Computed values

Formula; Symmetry; Case; Method; Remark; Highest zone-center phonon [cm-1]
NbRh₂Fe; P4/mmm; -; r2SCAN; without LO-TO splitting; 212
Ti₂Ni₄CdGa; P4/mmm; keeping the Ti₂Ni₄InGa lattice; PET-OMat-S (machine-learned potential); without LO-TO splitting; 246
LaPd₄Ga; Cmmm; -; PET-OMat-S (machine-learned potential); without LO-TO splitting; 233
Li₂TlNbO₄; I4̄2m; -; SevenNet-l3i5 (machine-learned potential); without LO-TO splitting; 762
In₆Te₂Se₃S; P3m1; -; r²SCAN+D3(BJ); without LO-TO splitting; 247
SmMn2Sn2; I4/mmm; -; SevenNet-0 (machine-learned potential); "not the ground state; without LO-TO splitting"; 209
ScTiPd; P6̄2m; -; PET-OMat-S (machine-learned potential); without LO-TO splitting; 270
K₆O₂ClBr; Cmmm; -; MACE-MPA-0 (machine-learned potential); without LO-TO splitting; 286
Pd₃Cu₃Sn₂; Pmmm; -; PET-OMat-S (machine-learned potential); without LO-TO splitting; 191
Pb₃Te₄; C2/m; -; PBEsol; without LO-TO splitting; 146
Zr₂CoNiSi₂; C2/m; -; PET-OMat-S (machine-learned potential); without LO-TO splitting; 378
FrAg₃S₂; P3̄m1; -; vdW-DF2; "doubtful: it relaxed to a cell whose proportions differ from the given one's by over 8%; without LO-TO splitting"; 310
GeSeTe; -; ultrathin sheet, strained -1% along both in-plane axes; PBEsol; without LO-TO splitting; 259
CrCo4; I4/m; -; MACE-MPA-0 (machine-learned potential); without LO-TO splitting; 216
Cu₃InSe₆; Cmmm; -; MACE-MPA-0 (machine-learned potential); without LO-TO splitting; 270
C₃H₉ISn; P2₁/m; at 1.5 gigapascals; r²SCAN+D3(BJ); without LO-TO splitting; 3186
CsCdAlP₂; C2/m; -; PET-MAD-S 1.6 (machine-learned potential); without LO-TO splitting; 417
Sr₂YScCu₄Zn₄; C2/m; -; PBEsol; without LO-TO splitting; 216
Au₄Ga₃Pb₃; P3m1; -; PBEsol; without LO-TO splitting; 168
Pd₃Se₄; Fd3̄m; -; PET-OMat-S (machine-learned potential); without LO-TO splitting; 222
Ba₂SnO₄; Fddd; -; MACE-MPA-0 (machine-learned potential); without LO-TO splitting; 599
Pb₄SnS₃Se₂; I4/mmm; -; MACE-MPA-0 (machine-learned potential); without LO-TO splitting; 245
Ta₇Mo; Pmmm; -; MACE-MPA-0 (machine-learned potential); without LO-TO splitting; 174
Mg₂GaN; R3̄m; -; BEEF-vdW; without LO-TO splitting; 491